First-principles data

[optB88-vdW//rev-vdW-DF2] the reaction SiH3N(CH3)2* → N(CH3)2* + SiH3* on Ni/Si-terminated NiSi(111) precovered with 2.6 PF3 per nm², 1.16 nm² cell (remark: the same calculation in rev-vdW-DF2 missed its lab check on clean surfaces' barriers; the saddle has no imaginary mode on a rigid slab; the layer rearranges into a higher form than its reference, and a lower one may exist): energy of the transition state relative to the gas-phase reactant = -1.00 eV
[RPBE//rev-vdW-DF2] the reaction SiHCl3* → SiCl3* + H* on Si-terminated tetragonal WSi2(112) precovered with 6.4 Br per nm², 1.24 nm² cell (remark: the layer has a lower arrangement that the search missed; the barrier may be too high, as the path starts above the reactants' lowest state; the surface itself rearranges; the layer rearranges into a higher form than its reference, and a lower one may exist): energy of the transition state relative to the gas-phase reactant = 2.85 eV, energy of the transition state less that on the clean surface, both relative to the gas = 1.99 eV